Task: estimate the DFT-r2SCAN result for AuB<sub>3</sub> in P-6m2 (using the IrB<sub>3</sub> cell parameters).
Answer: ρ<sub>0λ</sub> along c 24.68 10⁻¹⁶ Ω m²

Q: What does MACE-MPA-0 (machine-learned potential) give for TiAlCo4 in F-43m?
A: The min. optical phonon freq. at Γ (imag. as negative) is 46.80 cm-1.

Q: What does DD-RSH-CAM give for Ca<sub>4</sub>H<sub>6</sub>BrCl in C2/m (+1.5% (010) biaxial strain, out-of-plane dimension fixed)?
A: The calculated minimum vertical band gap is 3.579 eV.

Task: estimate the DFT-r2SCAN result for Ni3InAl2 in P4/mmm.
Answer: ρ<sub>0λ</sub> along c 15.02 10⁻¹⁶ Ω m²

Q: What does DFT-r2SCAN give for RuW<sub>2</sub>Nb<sub>2</sub>C<sub>5</sub> in P3m1?
A: The phonon contribution to the basal-plane electrical resistivity at 300 K is 23.58 uOhm cm, the phonon-limited electrical resistivity ρ<sub>c</sub> at 300 K is 434.6 uOhm cm, the electron-phonon mass enhancement parameter λ is 0.336 and the electronic MFP λ<sub>e</sub> (T = 300 K) is 5.313 nm.

Task: estimate the N12-SX result for ordered Si<sub>0.5</sub>Ge<sub>0.5</sub> in P2<sub>1</sub> (remark: doubtful: it includes the strain energy of another functional's geometry).
Answer: ΔH<sub>mix</sub> from the P43212 end members Ge and Si 30.62 meV per atom

Task: estimate the MACE-MPA-0 (machine-learned potential) result for AgGaSe2O8 in C2/m (-3% biaxial strain in the (001) plane, other dimensions held).
Answer: total energy per atom referenced to zero strain 13.09 meV per atom and average in-plane stress (tensile positive) -4.910 GPa

Task: estimate the DFT-r2SCAN result for Al<sub>4</sub>CdAs<sub>4</sub>S in R3m (+0.75% biaxial strain parallel to (0001)).
Answer: volume per atom 24 Å³ per atom

Q: What does DFT-HSE06 give for MoW<sub>5</sub>N<sub>6</sub> in P-6m2?
A: The volume per atom is 10 Å³ per atom.

Q: What does PET-OMAD-S (machine-learned potential) give for AlAuZr in P6<sub>3</sub>/mmc?
A: The ΔE<sub>f</sub> is -0.6 eV per atom.

Task: estimate the DFT-r2SCAN result for GeInF<sub>5</sub> in C2/c.
Answer: total (electronic + ionic) dielectric constant 11

Q: What does DFT-PBEsol give for Ir<sub>2</sub>Ti in Cmmm?
A: The Θ<sub>D</sub> (elastic) is 407.2 K.

Q: What does DFT-PBEsol give for Al<sub>3</sub>In<sub>4</sub>N<sub>6</sub>As in R3m?
A: The ΔE<sub>f</sub> is -0.3 eV per atom.

Task: estimate the r²SCAN+D3(BJ)-ATM result for AuYNa<sub>2</sub>I<sub>5</sub>Br in P1 (remark: doubtful).
Answer: electron effective mass 1.12 mₑ

Q: What does PET-MAD-S 1.6 (machine-learned potential) give for Lu<sub>2</sub>Se<sub>3</sub> (lutetium sesquiselenide) in R-3c?
A: The ΔE<sub>f</sub> is -2.1 eV per atom.

Task: estimate the TASK result for AlCdPSe in R3m.
Answer: reciprocal of the direction-averaged inverse hole effective mass 0.404 mₑ